DFT results

crystal  space group  method  remark  result
K₂BaSrI₆  C2/m  B3LYP  doubtful: it includes the strain energy of another functional's geometry  E_mix (ref. KSrI₃ and KBaI₃, both Cmcm) -0.201 meV per atom
AuSn₂Sb  R3̄m  SCAN+rVV10  -  mean atomic volume 25.0 Å³ per atom